First-principles data

[LAK on r2SCAN geometries] Ti-doped InGaZnO4 (R3m, 11.1% of Ga sites substituted, 1.4×10²¹ cm⁻³), Ga and Zn ordered into separate layers, periodic impurities in the neutral charge state, lattice vectors from r2SCAN before doping, SOC off (remark: not checked against measurements): scattering potential of the dopant for conduction electrons (product of cell volume and r.m.s. matrix element, wave vector change 0.73 Å⁻¹, 1.51 eV from the band edge) = 100 eV Å³
[r2SCAN meta-GGA] Al-doped InGaZnO4 (R3m, 11.1% of Zn sites substituted, 1.4×10²¹ cm⁻³), Ga and Zn ordered into separate layers, periodic impurities in the neutral charge state, lattice vectors from r2SCAN before doping, SOC off (remark: not checked against measurements): scattering potential of the dopant for conduction electrons (product of cell volume and r.m.s. matrix element, wave vector change 0.73 Å⁻¹, 1.51 eV from the band edge) = 7 eV Å³
[r2SCAN meta-GGA] SiGe (F-43m) at a substitutional Sb doping level of 7.3×10²⁰ cm⁻³ (Ge-site dopant fraction x = 3.12%), periodically doped ordered alloy, neutral impurities, r2SCAN cell parameters from before doping, excluding SOC (remark: not checked against measurements): scattering potential of the dopant for conduction electrons (product of cell volume and r.m.s. matrix element, wave vector change 0.57 Å⁻¹, 0.04 eV from the band edge) = 4 eV Å³
[r2SCAN meta-GGA] β-Ga2O3 (space group C2/m) doped with 3.2×10²¹ cm⁻³ Tl (8.33% substitution on the Ga sublattice), charge-neutral periodic doping, site bonded to 6 oxygen atoms, cell fixed to the undoped r2SCAN lattice, dopant site symmetry m, no spin-orbit interaction (remark: not checked against measurements): scattering potential of the dopant for conduction electrons (product of cell volume and r.m.s. matrix element, wave vector change 0.87 Å⁻¹, 1.74 eV from the band edge) = 120 eV Å³
[HSE06 on r2SCAN geometries] ZnO (P63mc) with Ga on 2.78% of the Zn sites (1.2×10²¹ cm⁻³), periodic array of neutral dopants, at the undoped r2SCAN lattice, no spin-orbit coupling (remark: not checked against measurements): scattering potential of the dopant for conduction electrons (product of cell volume and r.m.s. matrix element, wave vector change 0.60 Å⁻¹, 1.05 eV from the band edge) = 54 eV Å³
[r2SCAN meta-GGA] β-Ga2O3 (space group C2/m) doped with 3.2×10²¹ cm⁻³ S (5.56% substitution on the O sublattice), periodic array of neutral dopants, site beside 3 Ga (1 of them tetrahedral), at the undoped r2SCAN lattice, no spin-orbit coupling (remark: not checked against measurements): scattering potential of the dopant for conduction electrons (product of cell volume and r.m.s. matrix element, wave vector change 0.87 Å⁻¹, 1.74 eV from the band edge) = 12 eV Å³
[TASK on r2SCAN geometries] hexagonal SiC (4H, P6₃mc) with 1.3×10²¹ Ge atoms/cm³ occupying 2.78% of the Si positions, neutral dopant in a periodic supercell, hexagonal site with 4 C neighbors, undoped r2SCAN lattice parameters, 3m site symmetry, without SOC (remark: not checked against measurements; another form is close in energy, and other methods may prefer it): scattering potential of the dopant for conduction electrons (product of cell volume and r.m.s. matrix element, wave vector change 0.79 Å⁻¹, 0.40 eV from the band edge) = 6 eV Å³
[HSE06 on r2SCAN geometries] tin-doped In2O3 (Ia-3) containing 9.5×10²⁰ cm⁻³ of substitutional Sn_In (3.12% of that sublattice), ordered array of neutral impurities, 6 nearest-neighbor O, pure host's r2SCAN lattice, local symmetry -3, spin-orbit coupling neglected (remark: not checked against measurements; another form is close in energy, and other methods may prefer it): scattering potential of the dopant for conduction electrons (product of cell volume and r.m.s. matrix element, wave vector change 0.62 Å⁻¹, 1.21 eV from the band edge) = 56 eV Å³
[LAK on r2SCAN geometries] Sn-substituted Si3Ge (P-4m2, 2.08% of Ge atoms replaced, dopant density 2.5×10²⁰ cm⁻³), periodically doped ordered alloy, neutral impurities, r2SCAN cell parameters from before doping, excluding SOC (remark: not checked against measurements): scattering potential of the dopant for conduction electrons (product of cell volume and r.m.s. matrix element, wave vector change 0.38 Å⁻¹, 0.18 eV from the band edge) = 16 eV Å³
[LAK on r2SCAN geometries] InP (F-43m) with a substitutional bismuth concentration of 1.2×10²¹ cm⁻³ (6.25% of the phosphorus sublattice), ordered neutral dopants, r2SCAN+rVV10 lattice parameters of the pristine host, spin-orbit coupling neglected (remark: not checked against measurements): scattering potential of the dopant for conduction electrons (product of cell volume and r.m.s. matrix element, wave vector change 1.07 Å⁻¹, 0.81 eV from the band edge) = 23 eV Å³
[HSE06 on r2SCAN geometries] Sn-doped InGaZnO4 (R3m, 25% of In sites substituted, 3.1×10²¹ cm⁻³), Ga and Zn ordered into separate layers, periodic impurities in the neutral charge state, lattice vectors from r2SCAN before doping, SOC off (remark: not checked against measurements): scattering potential of the dopant for conduction electrons (product of cell volume and r.m.s. matrix element, wave vector change 1.12 Å⁻¹, 2.69 eV from the band edge) = 38 eV Å³
[TASK on r2SCAN geometries] ZnO (P63mc) with F on 1.39% of the O sites (5.9×10²⁰ cm⁻³), periodic array of neutral dopants, at the undoped r2SCAN lattice, no spin-orbit coupling (remark: not checked against measurements): scattering potential of the dopant for conduction electrons (product of cell volume and r.m.s. matrix element, wave vector change 0.40 Å⁻¹, 0.54 eV from the band edge) = 82 eV Å³
[TASK on r2SCAN geometries] β-Ga2O3 (space group C2/m) doped with 6.3×10²⁰ cm⁻³ Zr substituting for 1.67% of the Ga, charge-neutral periodic doping, site bonded to 6 oxygen atoms, cell fixed to the undoped r2SCAN lattice, no spin-orbit interaction (remark: not checked against measurements): scattering potential of the dopant for conduction electrons (product of cell volume and r.m.s. matrix element, wave vector change 0.56 Å⁻¹, 0.92 eV from the band edge) = 16 eV Å³
[LAK on r2SCAN geometries] hexagonal SiC (4H, P6₃mc) with 1.0×10²¹ As atoms/cm³ occupying 2.08% of the C positions, neutral dopant in a periodic supercell, hexagonal site with 4 Si neighbors, undoped r2SCAN lattice parameters, 3m site symmetry, without SOC (remark: not checked against measurements; another form is close in energy, and other methods may prefer it): scattering potential of the dopant for conduction electrons (product of cell volume and r.m.s. matrix element, wave vector change 1.18 Å⁻¹, 0.00 eV from the band edge) = 77 eV Å³
[r2SCAN meta-GGA] GaAs (F-43m) at a substitutional Sn doping level of 6.9×10²⁰ cm⁻³ (Ga-site dopant fraction x = 3.12%), periodic neutral impurities, r2SCAN lattice of the undoped host, spin-orbit coupling neglected (remark: not checked against measurements): scattering potential of the dopant for conduction electrons (product of cell volume and r.m.s. matrix element, wave vector change 0.96 Å⁻¹, 0.42 eV from the band edge) = 44 eV Å³
[LAK on r2SCAN geometries] InAs (F-43m) at a substitutional Bi doping level of 5.6×10²⁰ cm⁻³ (As-site dopant fraction x = 3.12%), ordered neutral dopants, r2SCAN+rVV10 lattice parameters of the pristine host, spin-orbit coupling neglected (remark: not checked against measurements): scattering potential of the dopant for conduction electrons (product of cell volume and r.m.s. matrix element, wave vector change 0.90 Å⁻¹, 1.27 eV from the band edge) = 57 eV Å³